Computed values

Within PBE0-1/3, a Mn dopant on an In site in InAs (Mn doping level: 12.5%) is found to have a computed width of the largest electronic gap close to EF of 0.348 eV, a computed HOMO-LUMO energy gap ΔEHL of 0.000 eV, a M_tot per cell of 4 μB and a maximum site-projected spin moment of 4.367 μB. In the lab, undoped InAs (zincblende, F-43m) shows a band gap of 0.35 eV (300 K).
a (100)-oriented MnCo3 surface (#139) (8.6 Å thick film) was studied in hybrid DFT (HSE06), where its net spin moment equals 2.36 μB/atom.
A neutral Se vacancy in La2PtSe (#194) (supercell size: 32 atoms, reference: pure elements) was studied in MACE-MPA-0 (machine-learned potential), where its energy of formation equals 3.99 eV.
Within DFT (r2SCAN), neutral antisite Ga on the In sublattice (site 1 of 2) in Sc2In2GaN5 (#160) (supercell size: 30 atoms, reference: pure elements) (remark: doubtful: it includes the strain energy of another functional's geometry) is found to have an energy of formation of -0.37 eV.
Within DFT (r2SCAN), Fe3As (#194) is found to have a D(E) averaged from about 0.2 eV below to about 0.2 eV above EF of 0.483 states/eV per atom, a spin polarisation in the vicinity of the Fermi level of -32.34 % and a maximum site-projected spin moment of 2.805 μB.
Pt substituting for Au in BaAuGe (P213) (12.5% Pt) was studied in rev-vdW-DF2, where its D(E) averaged from about 0.4 eV below to about 0.4 eV above EF equals 0.487 states/eV per atom.
A P dopant on a N site in SrLaRh2N2 (#115) (1 of 8 replaced) was studied in DFT (r2SCAN), where its D(E) averaged from about 0.4 eV below to about 0.4 eV above EF equals 0.385 states/eV per atom.
Within DFT-PBEsol, a neutral Cs vacancy in Cs2KMoF6 (Fm-3m) (30-atom cell) is found to have a M_tot per cell of 8 μB and a maximum site-projected spin moment of 1.771 μB.
a (100)-oriented SnAs surface (#107) (9.9 Å thick film) was studied in WC, where its workfunction equals 4.66 eV.
KNa2Au3P2 (#166) was studied in DFT (r2SCAN), where its atomic volume equals 23.5 Å3/atom.
Zn2OSe (#122) was studied in SevenNet-l3i5 (machine-learned potential), where its softest optical mode frequency at q = 0 (negative if unstable) equals 78.42 cm-1.
Neutral antisite Si on the Bi sublattice in a sheet of SiBiTe3 (supercell size: 30 atoms) was studied in DFT (r2SCAN) (remark: doubtful), where its M_tot per cell equals 0.500 μB and its maximum site-projected spin moment equals 0.099 μB.
Hf3Ti4C2N5 (R3m) was studied in DFT (r2SCAN), where its a-axis length equals 3.120 Å and its cell length c equals 53.13 Å.
Within DFT (r2SCAN), an Ag dopant on a Cd site in chalcopyrite CdGeAs2 (#122) (1 of 10 replaced) is found to have a computed HOMO-LUMO energy gap ΔEHL of 0.000 eV.
A (100) film of Ru4Ni3 (about 8 Å thick ({221} on the underlying cubic axes), with Rh for the outermost Ru) was studied in DFT-PBEsol, where its mean nearest-neighbour (NN) spacing equals 2.482 Å, its vertical distance between the top and bottom atoms equals 7.699 Å and its distance from a substituent to the closest unsubstituted atom of the slab equals 2.446 Å.
A neutral Zn vacancy (site 1 of 2) in BeHg3Zn2Te6 (#8) (supercell size: 36 atoms, reference: pure elements) was studied in PET-OMat-S+D3(BJ) (machine-learned potential), where its energy of formation equals 1.51 eV.
Y4Co2Pd (#12) was studied in DFT-PBEsol, where its atomic volume equals 21.0 Å3/atom.
Within DFT (LDA), an Ag dopant on a Sr site in Sr3CaSe4 (#221) (1 of 12 replaced) is found to have a M_tot per cell of 0.993 μB and a maximum site-projected spin moment of 0.163 μB.
Cd5STe4 (#87) was studied in DFT (r2SCAN), where its theoretical density equals 6.847 g/cm^3, its mean nearest-neighbour (NN) spacing equals 2.843 Å, its a-axis length equals 9.471 Å, its cell length c equals 5.973 Å and its average distance from Te to its 6 nearest neighbors equals 3.045 Å.
a (11-20)-oriented Ir2CoAl surface (#156) (8.1 Å thick film) was studied in DFT-PBEsol, where its computed electronic band gap equals 0.00 eV.
Within DFT-PBEsol, the (10-10) surface of NiWP2 (P63/mmc) (14.4 Å film) is found to have a surface energy per unit area of 1.98 J/m².
Within rev-vdW-DF2, La4Sn3PbO4 (#107) is found to have a LaSnO–LaPbO mixing energy (P4/nmm endmembers as reference) of 1.777 meV atom⁻¹.
A Ti dopant on a vanadium site in Rb2VMnF6 (#225) (1 of 4 replaced) was studied in hybrid DFT (HSE06) (remark: doubtful), where its computed width of the largest electronic gap close to EF equals 2.071 eV and its computed HOMO-LUMO energy gap ΔEHL equals 2.071 eV.
Within DFT-PBEsol, Nb2Cu3Al (#194) is found to have a D(E) averaged from about 0.4 eV below to about 0.4 eV above EF of 1.119 states/eV per atom, a spin polarisation in the vicinity of the Fermi level of -9.67 %, a shear modulus (VRH average) of 66.84 GPa, an E_Hill of 178.1 GPa, an elastic constant C11 of 252.9 GPa and an elastic constant C12 of 134.0 GPa.